one Ga atom on free-standing graphene with a divacancy whose 4 rim atoms each carry one H by HSE06+rVV10 on r²SCAN+rVV10 geometries (remark: the same calculation in r2SCAN+rVV10 missed its lab check) => binding energy (at its deepest site, against the free atom, positive if bound) 1.22 eV, energy relative to the free atom (at the transition state for passing through) 0.86 eV, energy relative to an adatom on the pristine sheet (at its deepest site) -0.23 eV, energy relative to an adatom on the pristine sheet (at the transition state for passing through) 1.86 eV
InP (001) (2x4 mixed-dimer reconstruction, otherwise clean), reaction H2(g) + CH3* → H* + CH4(g) (exchange with a surface group; the molecule's H atom bonds to the surface group's C atom, and the rest of the molecule stays on the surface) at a surface In atom, H adsorbed on a neighbouring P atom, 2.77 nm² slab cell by rev-vdW-DF2//r²SCAN+rVV10 (remark: not checked against measurements) => activation barrier (from the adsorbed state) 1.82 eV, transition-state energy (relative to the separated reactants) 1.77 eV, reverse barrier (from the adsorbed products) 2.28 eV
a parallel bilayer of CdI2-type PbCl2 on InSe midway between AbbA BcA and AbbA CaB stacking, sites lettered from the bottom, anions in capitals, strained to a common lattice by LDA (remark: not checked against measurements) => energy relative to AbbA BcA stacking 14.59 meV per unit cell, interlayer spacing between the facing atomic planes 2.957 Å, electrostatic potential step (vacuum above minus below) 62.7 mV
Si–Ge bond oxidation in Si(GeH3)(OH)2-GeH3 (SiGe model cluster) by aqueous ClO⁻, extra explicit H2O: 3, etchant: 1 mol/L, reaction type: multistep oxidation by LC-ωPBE-D3(BJ)/SMD//B3LYP-D4 (remark: this method missed its lab check; the vibrations don't confirm a saddle) => Gibbs energy of the first transition state relative to the separated reactants (Si-O forms, 25 °C) 47.3 kJ/mol
the gas-phase reaction Zr(OMe)4 + H2O → Zr(OH)(OMe)3 + MeOH by r²SCAN-D4//PBE0-D3(BJ) (remark: not checked against measurements; the saddle lies below the separated products; the reactants first form a complex; the barrier from the reactants' complex may be much higher) => activation enthalpy at 298 K (one step, from separated reactants) -18.7 kJ/mol
In–O bond cleavage in the In silicate cluster model [In(OH)3-OSi(OH)3]⁻ by OH⁻ in aqueous solution, hydrolytic pathway, 1 M etchant, 3 added explicit waters by PBE0-D3(BJ)/SMD//B3LYP-D4 (remark: this method missed its lab check; continuum solvation is poor at so high a charge; the metal has fewer neighbors than in many solids, so may react far more easily than its film; the metal may hold too few waters; ωB97M-V's barriers on metals are below measured ones; forms with a further bridge, which can be much lower, were left out) => Gibbs energy barrier at 25 °C (largest rise from the reactants or any minimum reached first) 32.5 kJ/mol, log10 of the Eyring rate per bond in s⁻¹ (25 °C, 1 mol/L of etchant) 7.1
a-InGaZnO4 functionalized with OH at 6.9 groups/nm², Cl atom (bonded to Ga; accepting an H bond from O; one of 2 alike) of intact adsorbed GaCl3, 0.86 nm⁻² coverage by r²SCAN on r²SCAN+rVV10 geometries (remark: one small patch, and a learned potential made the glass; the surface is metastable, as it has a lower form; at best metastable, as a reacted form is lower) => Bader charge of Cl (ground state) -0.60 e, Bader charge of Cl (with the core hole, counting its charge) 0.11 e, adsorbate's gain of Bader electrons with the core hole (which overstates the charge transfer) 0.12, range of the initial-state Cl 2p3/2 shifts over the like atoms (highest less lowest) 0.09 eV
gas-phase reaction AlH2(SiH3) → AlH2 + SiH3 by PBE0-D3(BJ) (remark: not checked against measurements) => bond dissociation enthalpy at 298 K 281.4 kJ/mol, reaction entropy at 298 K and 1 bar 128 J/(mol K)
bare W(110), dicarbonyl(cyclopentadienyl)cobalt adsorbed, 1.13 nm² cell by transition-state theory on rev-vdW-DF2//r²SCAN+rVV10 (remark: this method missed its lab check on desorption; the adsorbed molecule has a nearly broken bond) => Arrhenius activation energy of molecular desorption (250 °C) 4.67 eV, log10 of the rate constant of molecular desorption in s⁻¹ (150 °C) -35.5, log10 of the rate constant of molecular desorption in s⁻¹ (250 °C) -24.8, log10 of the rate constant of molecular desorption in s⁻¹ (350 °C) -17.7, log10 of the rate constant of molecular desorption in s⁻¹ (450 °C) -12.5
gas-phase dissociation InBr3(NHMe2)⁻ → InBr2(NHMe2) + Br⁻ by ωB97M-V//ωB97X-D3(BJ) (remark: not checked against measurements) => dissociation energy at 0 K 1.76 eV
gaseous AsHCl2⁻, doublet, anion of: dichloroarsine by ωB97X-D3(BJ) => Hirshfeld charge on the As atom 0.02 e, Hirshfeld charge on the H atom -0.04 e, Hirshfeld charge on each Cl atom -0.49 e, Hirshfeld spin population on the As atom 0.85, Hirshfeld spin population on the H atom 0.02, Hirshfeld spin population on each Cl atom 0.06
gas-phase dissociative ionization e⁻ + AlMe2(OiPr) → AlMe2⁺ + OiPr + 2 e⁻ by PBE0-D3(BJ)//ωB97X-D3(BJ) (remark: not checked against measurements) => thermochemical threshold energy at 0 K 11.00 eV
the aqueous equilibrium [GeCl(OH)4]⁻ + Cl⁻ + H⁺ ⇌ [GeCl2(OH)3]⁻ + H2O by ωB97M-V/C-PCM//B3LYP-D4 with no outer waters and a literature proton hydration energy (remark: not checked against measurements, and ωB97M-V/SMD's mean absolute error on binding constants is 8.1 log units) => log10 of the equilibrium constant at 25 °C 2.1
amorphous In-Zn mixed oxide with a molar In-to-Zn ratio of 1:1, O atom (neighbours Zn at 1.94 Å (which has 4 O), In at 2.09 Å (5 O), In at 2.24 Å (6 O), Zn at 2.27 Å (4 O); 1.68 Å from the defect) at an O vacancy (charge +2; the missing O was bonded to 1 In and 3 Zn; nearest metals Zn at 1.9 Å, In at 2.1 Å, Zn at 2.2 Å, Zn at 3.1 Å and Zn at 3.2 Å), spectral broadening 1 eV, measured ZnO peak used as the energy calibration standard by LAK with a full core hole on r²SCAN geometries (remark: such values missed their lab check; a learned potential made the glass) => onset of the O K-edge absorption (where the cross-section reaches 0.25 Mb) 531.16 eV, centroid of the O K-edge absorption (over 528 to 548 eV) 538.16 eV, peak energy of the O K-edge absorption (1st of 4 peaks) 533.9 eV, peak energy of the O K-edge absorption (2nd of 4 peaks) 536.1 eV, peak energy of the O K-edge absorption (3rd of 4 peaks) 537.8 eV, peak energy of the O K-edge absorption (4th of 4 peaks) 541.8 eV
reaction RhCl(PF3)2(g) + 2 O3(g) → Rh(s) + 2 POF3(g) + 1/2 Cl2(g) + 2 O2(g) by CCSD(T) with measured sublimation enthalpies => reaction enthalpy at 298 K -8.56 eV
uncovered monoclinic HfO2 (-111), ligand transfer O* + SO2Cl2 → O-SO2Cl* + Cl*, which hands Cl to a top Hf atom (originally bonded to 6 O), 1.31 nm² surface cell by ωB97M-V//r²SCAN+rVV10 (remark: not checked against measurements) => adsorption energy before reaction (negative if bound) -0.94 eV